Q: What does r²SCAN on HSE06 geometries give for a Ta interstitial in β-Si3N4 (charge +3, spin 1, about S6 symmetry, nucleus: Ta with 6 N at 2.34 Å, part of the defect and with the most spin) (remark: transition-metal guests' couplings missed their lab check; the orbital term is left out, and may be large; the isotropic part lacks core polarization; in a test radical the isotropic part was over 25% off the all-electron value)?
A: The anisotropic hf constant b(¹⁸¹Ta) (defined by A∥ = a + 2b) is 0.37 MHz.